| compound | symmetry | case | functional | remark | result |
|---|---|---|---|---|---|
| (118) symmetric tilt grain boundary with tilt axis [1-10] in C11b MoSi2 | - | - | DFT-PBEsol | not checked against measurements | work of separation 3.47 J/m² |
| 4H-SiC (P63mc) doped with antimony to 3.0×10²¹ cm⁻³ (6.25% of the carbon sites) | - | uncharged dopants in a regular array, each on a hexagonal site next to 4 silicon atoms, r2SCAN lattice as before doping, 3m symmetry at the dopant, SOC ignored | TASK on r²SCAN geometries | not checked against measurements; another form is close in energy, and other methods may prefer it; the valence band edge is ill-defined | calculated mean energy of the minority-spin Sb p level in the gap (above the valence band edge) 1.43 eV; calculated bottom of the minority-spin Sb p level in the gap (above the valence band edge) 1.10 eV; calculated top of the minority-spin Sb p level in the gap (above the valence band edge) 1.98 eV; filling of the minority-spin Sb p level in the gap 97 %; share on Sb of the minority-spin Sb p level in the gap 43 % |
| gaseous MgMe2 | - | name: dimethylmagnesium | r²SCAN-D4//ωB97X-D3(BJ) | not checked against measurements; the ion is at best metastable | adiabatic electron affinity 0.18 eV; anion vertical detachment energy 0.52 eV |
| bare (111)-oriented iridium surface | - | I atom (bonded to Si, and to Ir of the surface; one of 2 alike) of intact adsorbed SiH2I2, surface concentration Γ = 0.98 nm⁻² | RPBE ΔSCF on r²SCAN+rVV10 geometries | not checked against measurements; at best metastable, as a reacted form is lower | core-level I 3d5/2 binding-energy shift (relative to I bonded to Si in gaseous SiH2I2, after adding the adsorbate-free surface's work function) -0.75 eV |
| amorphous In-Ga-Zn oxide (In:Ga:Zn = 4:2:3) | - | O atom (bonded to 1 In, 1 Ga and 2 Zn; to 2 In and 2 Zn without the defect; 2.65 Å from the defect) at an O vacancy (charge +2; the missing O was bonded to 1 In, 1 Ga and 1 Zn; nearest metals Zn at 2.2 Å, In at 2.2 Å, Ga at 2.3 Å, Zn at 3.3 Å and In at 3.4 Å) | DFT (r2SCAN) | such values missed their lab check; a learned potential made the glass | quadrupole coupling C_Q of ¹⁷O 2.63 MHz; field-gradient asymmetry η 0.82 |
| Pca2₁ Hf0.5Zr0.5O2 with 6.25% Ti on the cation sites | - | (001) layer strained biaxially by 0%, random alloy modelled by a single Hf15Zr15Ti2O64 SQS, no domain walls, long axis as 1 and polarization direction as 3, fluorite taken as the nonpolar reference | DFT (r2SCAN) | not checked against measurements | piezoelectric constant d33,f of a clamped film (along its normal) -4.98 pm/V |
| Ta single atom on free-standing 1L 1T-PtSe2 with one V_Pt | - | at the saddle point for penetration through the sheet | r²SCAN+rVV10 | - | height above the sheet's mid-plane -0.20 Å; Bader charge of Ta 1.74 e; Hirshfeld moment of Ta 0.31 μB; net spin moment 1 μB; shortest Ta-Se distance 2.42 Å; shortest Ta-Pt distance 3.00 Å |
| an O vacancy with added NH near the interface of amorphous SiO2 on amorphous InGaZnO4 | - | 3.3 Å into the amorphous InGaZnO4 from interface 1 | hybrid DFT (HSE06) | one site in one model; the glass itself may hold the carrier; the passivant doesn't stay bonded at the defect; includes a wider rearrangement of the stack; an unsure charge correction; this method missed its lab check | transition level above valence band of amorphous InGaZnO4 (+2/0) 1.81 eV |
| van der Waals stack of 4 WS2 monolayers arranged as AbA/BcB/CbC/BaB | - | stacking listed bottom to top, anions in uppercase | DFT (LDA) | not checked against measurements | valence band maximum relative to the vacuum above -5.385 eV; conduction band minimum relative to the vacuum above -4.391 eV |
| Si2Cl6 adsorbed on the Ni/Si-terminated NiSi(111) surface | - | - | detailed balance with unit sticking on rev-vdW-DF2 | this method missed its lab check on binding energies | log10 of the desorption rate constant in s⁻¹ (200 °C) 11.8; log10 of the desorption rate constant in s⁻¹ (300 °C) 12.6; log10 of the desorption rate constant in s⁻¹ (400 °C) 13.2 |
| hydroxylated α-cristobalite SiO2(101) (single silanols, 4.9 OH/nm²) | - | O atom (in a molecule with no bond to the surface; bonded to H and C; accepting an H bond from O, donating an H bond to O) of intact adsorbed hexafluoroacetylacetone (enol), surface concentration Γ = 0.61 nm⁻² | r²SCAN+rVV10 | - | bond length O-H 1.01 Å; bond length O-C 1.31 Å; hydrogen-bond length from H to its acceptor (accepted from O) 2.09 Å; hydrogen-bond length from H to its acceptor (donated to O) 1.64 Å; height above the adsorbate-free surface's top heavy atom 1.0 Å |
| bulk HfF4 | C2/c | etch reaction HfF4(s) + 2 CH3COOH(g) → HfF2(CH3COO)2(g) + 2 HF(g) | rev-vdW-DF2//r²SCAN+rVV10 | only r2SCAN+rVV10 has a lab check's verdict | overall reaction energy per atom removed 2.20 eV |
| cubic platinum | Fm-3m, no. 225 | unsupported 4.98-nm-thick nanosheet with (111) faces, made, 22-layer slab at 300 K, current in the [1-21] direction | RPBE on rescaled PBEsol geometries | not checked against measurements | ballistic conductance per width 112 G₀/nm; ballistic conductance per cross-sectional area 1.71 ×10¹⁵ S/m²; ratio to the bulk's ballistic conductance per area 0.835; ratio to the bulk's conductivity (at the same constant relaxation time) 0.724 |
| Ag(H2O)5+ + C3H4N2 = Ag(C3H4N2)(H2O)2+ + 3 H2O (in water) | - | ligand, in any protonation state: imidazole | LC-ωPBE-D3(BJ)/SMD//B3LYP-D4 with no outer waters | the same calculation in ωB97M-V/SMD missed its lab check; the method's mean absolute error on like measurements is 8.8 log units; a structure keeps a stray imaginary mode | log10 of the binding constant at 25 °C 7.9 |
| Ta4N3 | I4/mmm | Ni migration by the vacancy mechanism, an ordered alloy, on Ta's site, paired with a vacancy of Ta, rich limits set by the pure elements or spontaneous vacancies, ignoring other compounds | PBEsol on r²SCAN geometries | the same calculation in r2SCAN missed its lab check; diffusion in real samples may be far faster | activation energy of diffusion with equilibrium vacancies (Ta-rich) 4.74 eV; activation energy of diffusion with equilibrium vacancies (N-rich) 3.73 eV |
| gas-phase dissociative electron attachment e⁻ + W(iPr)F5 → WF5⁻ + iPr | - | - | r²SCAN-D4//ωB97X-D3(BJ) | not checked against measurements | thermochemical threshold energy at 0 K -0.15 eV |
| gas-phase reaction Co(acac)2 → Co(acac) + acac | - | acac: acetylacetonato | PBE0-D3(BJ) | not checked against measurements | bond dissociation enthalpy at 298 K 443.5 kJ/mol; reaction entropy at 298 K and 1 bar 212 J/(mol K) |
| CCHCC(ads) → CHC(ads) + C2(ads) on mixed-terminated (Al/Ir) IrAl(110) | - | - | rev-vdW-DF2 | not checked against measurements | reaction energy (each species adsorbed separately) -0.16 eV |
| borophosphosilicate glass with three B and two P to 14 Si (modelled as Si28B6P4O75) | - | reaction B-O + HCl → B-Cl + H-O of one molecule with one B-O bond, at one 1.35 Å bond picked as typical, with the attacked B bonded to 3 O, and the leaving O to 1 B and 1 Si at an angle of 142° to the bond | r²SCAN on r²SCAN+rVV10 geometries | the same calculation in r2SCAN+rVV10 missed its lab check on reaction energies; the glass is a bond-switching model | reaction energy (from the free gas and the empty glass, negative if favourable) 0.77 eV |
| thermal ALD of RhAl on Al/Rh-terminated RhAl(110) from Rh(Me-amd)(CO)2, then AlCl3, then H2 | - | doses: 10 Pa for 2 s then 100 Pa for 10 s then 100 Pa for 10 s, with 5 s purges, Me-amd: N,N'-dimethylacetamidinate | a mean-field microkinetic model on RPBE//rev-vdW-DF2 (worse than guessing on published processes) | this model missed its lab check; growth from the precursor alone may be false; the precursor already loosens a ligand as it lands; the model has no sink for the precursor's carbon, so any that stays limits growth; unlimited, CVD-like growth from an endless supply of gas, off the film's composition, with solid C favoured | net Al growth per cycle (400 °C) 0.23 atoms/nm²; net Rh growth per cycle (400 °C) 40000 atoms/nm² |
| C2H5(a) → CH3(a) + CH2(a) at the Al-terminated RuAl(100) surface | - | - | harmonic transition-state theory on r²SCAN+rVV10//rev-vdW-DF2 | the same calculation in rev-vdW-DF2 missed its lab check on barriers | log10 of the forward rate constant in s⁻¹ (200 °C) -11.5; log10 of the forward rate constant in s⁻¹ (300 °C) -7.1; log10 of the forward rate constant in s⁻¹ (400 °C) -4.0; log10 of the backward rate constant in s⁻¹ (300 °C, per site at unit coverages) -3.1 |
| the gas-phase reaction RuBr3 + SiH4 → RuHBr2 + SiH3Br | - | - | ωB97M(2)//PBE0-D3(BJ) | not checked against measurements; oxidative addition wasn't searched | activation enthalpy at 298 K (one step, from separated reactants) 4.0 kJ/mol |
| two-atom system of uncharged S and Ga in free space | - | lowest-energy electronic solution found, vs. two non-interacting atoms | scalar-relativistic Hartree-Fock | not checked against measurements | interaction energy (1.8 Å apart) -0.892 eV; interaction energy (2 Å apart) -1.877 eV |
| gas-phase reaction Sc(NEtMe)3 → Sc(NHMe)(NEtMe)2 + C2H4 | - | - | ωB97M(2)//PBE0-D3(BJ) | not checked against measurements | reaction enthalpy at 298 K 85.2 kJ/mol |
| gaseous SnH3(OMe)⁻ | - | doublet, anion of: trihydrido(methoxo)tin | ωB97X-D3(BJ) | the ion is at best metastable | shortest Sn-H distance (center to ligand) 1.744 Å; longest Sn-H distance (center to ligand) 1.855 Å; Sn-O distance 2.163 Å; smallest H-Sn-H angle 97 degrees; largest H-Sn-H angle 105 degrees; smallest H-Sn-O angle 91 degrees |
| the aqueous cleavage of the Si-O bond of SiF2-O in the ring SiF2O(SiH2O)4 (a cluster model of SiO2) by OH⁻ | - | 3 further explicit waters, etchant at 1 mol/L, associative path | ωB97M-V/SMD//B3LYP-D4 | this method missed its lab check; the change with temperature is unreliable | Gibbs energy barrier at 80 °C (largest rise from the reactants or any minimum reached first) 66.8 kJ/mol; log10 of the Eyring rate per bond in s⁻¹ (80 °C, 1 mol/L of etchant) 3.0 |
| the gas-phase protolysis WOCl4 + CH3OH → WO(CH3O)Cl3 + HCl | - | - | ωB97X-D3(BJ) | - | activation entropy at 298 K and 1 bar (from separated reactants, singlet path) -161.2 J/(mol K); zero-point contribution to the activation enthalpy (from separated reactants, singlet path) -8.1 kJ/mol |
| [In(C5H10NO2S)(H2O)4]2+ in water | - | pentagonal bipyramidal, singlet, ligand bound by 1 amine N, 1 carboxyl O and 1 thioether S; ligand, in any protonation state: L-methioninate | B3LYP-D4/C-PCM with no outer waters | - | bond length from In to the ligand's carboxyl O 2.242 Å; bond length from In to the ligand's amine N 2.283 Å; bond length from In to the ligand's thioether S 2.616 Å; shortest bond length from In to water 2.220 Å; longest bond length from In to water 2.374 Å |
| Pca21-phase HfO2 in which Zr fills adjacent cation planes normal to a in turn, on 50% of the cation sites | - | unstressed Hf16Zr16O64 supercell, single-domain, long axis labelled 1, positive 3 along the polarization relative to the fluorite parent phase | r²SCAN+rVV10 | - | clamped-ion piezoelectric constant e33 0.64 C/m²; internal-strain part of the piezoelectric constant e33 -2.18 C/m²; clamped-ion elastic constant C33 438 GPa |
| Ba_i in amorphous SiO2 | - | total cell charge +2, mean over cells of the lowest-energy site | DFT (r2SCAN) | a learned potential made the glass | Bader charge of Ba 1.74 e; net spin moment 0 μB |
| SiMe3(OMe) adsorbed on bare CoSi2(111), ending in a Si-Co-Si trilayer | - | coverage 0.91 per nm², intact | rev-vdW-DF2 | not checked against measurements | adsorption energy (negative if bound) -0.60 eV |
| dissociation of gaseous Rh(C2H4)(CO) into Rh(CO) and C2H4 | - | - | ωB97M-V//ωB97X-D3(BJ) | not checked against measurements | bond dissociation energy at 0 K 1.22 eV |